Simulation summary

LAK on r2SCAN geometries run on amorphous InGaZnO4 (cooled at 270 K/ps), O atom (bonded to 1 In, 1 Ga and 2 Zn; 3.77 Å from the defect) at an O vacancy holding one H (charge -1; as H on metal; the missing O was bonded to 2 In and 2 Ga; nearest metals Ga at 1.8 Å, Ga at 2.3 Å, In at 2.5 Å, Zn at 3.4 Å and In at 3.5 Å) (remark: such values missed their lab check; a learned potential made the glass; the structure isn't a minimum in HSE06; it may ionize in a larger cell; metals trap two of the electrons, and in HSE06 such forms are almost never as stable as charge +1; includes a lasting rearrangement of the glass; the sign means little, as η is near 1) finished: nuclear quadrupole coupling constant C_Q of ¹⁷O = 2.07 MHz
r2SCAN+rVV10 run on α-cristobalite SiO2(101) with 4.9 single silanols per nm², C atom (in a molecule with no bond to the surface; bonded to 4 C; one of 2 alike) of intact adsorbed 2,2,6,6-tetramethyl-3,5-heptanedione (enol), coverage 0.61 per nm² finished: shortest C–C bond length = 1.52 Å, length of the longest carbon–carbon bond = 1.54 Å, vertical position with respect to the top non-H surface atom prior to adsorption = 2.3 Å
DD-RSH-CAM run on wurtzite AlN (space group P63mc), Na on Al's site finished: no-phonon line energy for electron trapping by the defect in charge state -1 = 3.87 eV, relaxation energy E_rel (electron capture, initial charge -1) = 0.82 eV, mean phonon energy Eph for capture of an electron by the -1 charge state = 79 meV, lower bound on the electron–phonon coupling strength (Huang–Rhys S) for electron capture at defect charge -1 = 10.4, classical nonradiative multiphonon (NMP) barrier for electron capture in charge state -1 = 2.82 eV, PL band maximum ħω_max for radiative capture of a CBM electron in charge state -1 = 3.05 eV
optB88-vdW//r2SCAN+rVV10 run on bare Ru(0001), AlCl3 adsorbed on a full inhibitor layer of butanethiol (bound by BuSH → C4H9S* + ½ H2; 5.7 per nm²), less one molecule per cell,, 1.57 nm² cell (remark: not checked against measurements) finished: molecular E_ads, negative for exothermic adsorption = -2.13 eV
transition-state theory on CCSD(T)//PBE0-D3(BJ) with Lindemann falloff run on gas-phase reaction Zn(C2H5)Br → ZnHBr + C2H4 (remark: the same calculation in ωB97M-V missed its lab check on main-group rates) finished: log10 of the rate constant in s⁻¹ at 300 °C in 100 Pa of N2 = -6.7
r2SCAN+rVV10 run on hydroxylated m-ZrO2(-111) with 4.5 bridging OH/nm², tetrakis(dimethylamido)zirconium adsorbed on a full inhibitor layer of bis(dimethylamino)dimethylsilane (bound by SiMe2(NMe2)2 + H* → SiC4H12N* + C2H7N; 2.3 per nm²), less one molecule per cell,, surface cell area 1.33 nm² finished: d_min(N_molecule–Zr_surface) = 2.45 Å, d_min(Zr_molecule–O_surface) = 2.31 Å, Δz of the precursor's Zr from the undisturbed layer's top heavy atom, positive above it = -0.8 Å, Bader charge of the adsorbate = 0.06 e
RPBE run on N at the Σ11 (113)[1-10] symmetric tilt grain boundary in fcc Ir, one solute atom per 0.86 nm² (remark: only its sign in r2SCAN was checked against measurements) finished: Rice-Wang change in work of separation per solute atom, solute at its most stable site on either fracture surface (negative if embrittling) = -2.96 eV
HISS run on monoclinic HfO2 (space group P21/c), point defect Sn_Hf, overall spin moment 1 μB when the defect charge is -1, 0 μB when it is -2 (remark: one charge is never the lowest (negative U); the host also self-traps holes; such values missed their lab check) finished: vertical emission energy for radiative capture of a hole by the defect in charge state -2 = 3.75 eV, vertical photoionization energy for hole emission from charge state -1 = 6.28 eV
r2SCAN+rVV10 run on a free-standing (100) film of 4 cation layers cut from polar orthorhombic (Pca21) Hf0.5Zr0.5O2, polar axis c, Hf and Zr in alternate planes, in-plane lattice relaxed, with areas as cut, bare, faces named by its polarization as cut (remark: not checked against measurements; the film left that phase as it relaxed, and what it became depends on the search) finished: avg. bond length (cation layer no. 1 from the +P surface) = 2.066 Å, avg. bond length (cation layer no. 2 from the +P surface) = 2.117 Å, avg. bond length (cation layer no. 3 from the +P surface) = 2.117 Å, avg. bond length (cation layer no. 4 from the +P surface) = 2.066 Å
ωB97M-V/C-PCM//B3LYP-D4 run on aqueous-phase reaction SiH2(SiH3)-SiH3 + HF in the presence of HCl (Si–Si cleavage, Si cluster model), reactants plus 3 explicit H2O, preformed etchant complex conc. 1 M, direct non-adduct route (remark: this method missed its lab check) finished: activation free energy with respect to the isolated reactants at 25 °C (Si–Si scission with Si–F formation and 3 H transfers) = 145.7 kJ/mol, relative Gibbs energy of the post-reaction complex (25 °C, separated reactants as zero) = -52.3 kJ/mol
HSE06 (relaxed in HSE06) run on one added water molecule (whole or as two hydroxyls) in amorphous In-Ga oxide (In:Ga = 1:1), at a site beside a void where it rests at charge 0 as two hydroxyls, with O bonded to In at 2.15 Å, Ga at 2.19 Å, In at 2.34 Å, and O bonded to In at 2.21 Å, In at 2.29 Å, Fermi level at the conduction band minimum, against water vapour (remark: a learned potential made the glass; not checked against measurements, and a related check on crystals missed; without dispersion; one site in one model) finished: formation energy in charge state 0 = -0.87 eV
harmonic transition-state theory on RPBE//rev-vdW-DF2 run on reaction Rh(CH2CHCH2)3* + O* → Rh(CH2CHCH2)2* + CH2CHCH2O* on Rh(111) precovered with 5.1 O per nm², supercell area of 1.57 nm² (remark: the barrier may be too high, as the path starts above the reactants' lowest state; the barrier may be too low, as DFT didn't follow the whole path; DFT didn't follow the whole path; may be too fast, as any rise to the separated fragments isn't counted) finished: base-10 logarithm of the per-site forward rate constant in s⁻¹ at 200 °C and unit coverages = -8.2, base-10 logarithm of the per-site forward rate constant in s⁻¹ at 300 °C and unit coverages = -4.6, base-10 logarithm of the per-site forward rate constant in s⁻¹ at 400 °C and unit coverages = -2.0
r2SCAN+rVV10 run on rutile TiO2 with 1 N for O and 1 interstitial H in 16 formula units, lowest arrangement found, stress-free, space group Cm (remark: not checked against measurements; the rutile cell can't hold a distortion that may lower it) finished: mean bond distance around Ti = 1.955 Å, length of the shortest bond to any titanium atom = 1.862 Å, effective coordination number of Ti = 5.9, largest Ti displacement magnitude u_max from ideal positions = 0.15 Å, largest N displacement magnitude u_max from ideal positions = 0.19 Å, largest O displacement magnitude u_max from ideal positions = 0.08 Å
GGA-PBEsol run on supported Ni_2 cluster on bare α-Al2O3(0001), lowest-lying isomer found, unreacted with the support (remark: the same calculation in r2SCAN+rVV10 missed its lab check; the flat form isn't level) finished: island binding energy per atom with respect to well-separated adatoms (> 0 if bound) = 1.05 eV, energy required to detach a single atom from the cluster onto the bare surface as an isolated adatom = 2.10 eV, formation energy per atom with respect to bulk metal = 2.43 eV, per-atom atomisation energy of the adsorbed cluster into gas-phase atoms, leaving the clean slab = 3.03 eV
r²SCAN run on Al_N in a stack of (001)-oriented m-HfO2 between (111)-oriented TiN electrodes, electrode surface layer at interface 1, local coordination 6×Ti, areal concentration 6.3×10¹³ cm⁻² (remark: one site in one model; the defect moves or rebonds away from this site; only its sign was checked against measurements) finished: change in the barrier to electrons at the gate electrode (positive when the effective work function goes up) = 0.04 eV
r²SCAN run on substitutional Al on the W sublattice at the (211) twin boundary in C11b WSi2, on the W site under the strongest compression, 1 solute/0.85 nm² (remark: not checked against measurements) finished: energy of the segregated solute minus that of the solute on a substitutional site in bulk WSi2 = -0.87 eV